Calculated properties

Crystal  Space group  System  Theory  Remark  Result
hydroxylated (-111) surface of monoclinic HfO2 with 2.3 terminal and 2.3 bridging OH groups per nm²  -  N atom (bonded to H and 2 C, and to Hf of the surface; donating an H bond to O) of intact adsorbed HNEt2, θ = 0.76 nm⁻²  r²SCAN on r²SCAN+rVV10 geometries  -  N Bader charge (ground state) -1.22 e; QTAIM charge of N in the presence of the core hole, including the hole's charge -1.22 e; ΔN_Bader of the adsorbate (core-hole state minus ground state, overestimates charge transfer) 0.19
the reaction SiCl2N(CH3)2* → SiClN(CH3)2* + Cl* on Mo/Si-terminated tetragonal MoSi2(110)  -  -  r²SCAN+rVV10//rev-vdW-DF2  not checked against measurements  ΔE_r (each adsorbed species calculated separately) -0.32 eV
3C-SiC  F-43m  C on Si's site next to a vacancy of Si, 3C polytype, charge -1, spin 3/2, about Cs symmetry, nucleus: Si with 4 C at 1.83 to 1.94 Å, 3.51 Å from the atom with the most spin, mean of 2 alike  r²SCAN on HSE06 geometries  -  net spin within the atom's Voronoi cell 0.004 electrons
near-interfacial V_O defect containing 2 added H atoms, a-HfO2 on a-SiO2  -  z = 2.7 Å into amorphous HfO2, with z = 0 at interface 1  HISS  one site in one model; shallow levels aren't counted; the passivant doesn't stay bonded at the defect  stable charge state at the VBM of amorphous HfO2 4 e; thermodynamically stable charge state for E_F at the a-HfO2 CBM -2 e
HF2⁻ cleavage of Si-C in SiF3-CF3(aq), a cluster model of a low-κ film as made or after plasma  -  3 additional explicit water molecules, 1 M etchant, associative mechanism  ωB97M-V/SMD//B3LYP-D4  this method missed its lab check  contribution of the gas-phase electronic energy to Δ‡G at T = 25 °C 125.1 kJ/mol; solvation part of ΔG_act (continuum model, T = 25 °C) -5.6 kJ/mol; zero-point component ΔE_ZPE of the Gibbs activation energy at 25 °C -10.0 kJ/mol; thermal enthalpy contribution to the Gibbs free energy of activation at 25 °C 1.0 kJ/mol; −TΔ‡S (25 °C) -3.9 kJ/mol
Si0.5Ge0.5 (100) (2×1) dimer-reconstructed surface, one H per dimer atom, partly F-substituted (6.5 F/nm² in place of H)  -  recoil ejection of F from the surface, PKA: outermost F with 1 F–Si bond to the surface, direction: outward normal, cell: 1.22 nm², temperature: 0 K  r²SCAN molecular dynamics  not checked against measurements; may be off, as the trajectory didn't conserve energy well  ejection threshold energy, F leaving as F3Si 4.69 eV
In-Ga-Zn oxide (amorphous, 3:1:1 metal atomic ratio)  -  O atom (bonded to 2 In and 1 Ga; 3.96 Å from the defect) at an O vacancy with one H 2.9 Å away (charge -1; as H on metal; the missing O was bonded to 2 In, 1 Ga and 1 Zn; the metals nearest to the vacant site are In at 1.4 Å, Ga at 1.7 Å, In at 2.5 Å, Zn at 2.5 Å and In at 3.6 Å)  HSE06 on r²SCAN geometries  such values missed their lab check; a learned potential made the glass; metals trap two of the electrons, and in HSE06 such forms are almost never as stable as charge +1  oxygen-17 quadrupolar coupling C_Q 5.43 MHz
(111) face of bare nickel  -  ordered monolayer of the phosphonic acid C11H25O3P (R-PO(OH)2 → RPO3H* + ½ H2, R = undecyl), 3.85 × 10¹⁴ molecules/cm², 1 per cell  rev-vdW-DF2  not checked against measurements; uncertain by about 0.2 μB  change in spin moment of the ferromagnetic slab upon adsorption 0.2 μB per molecule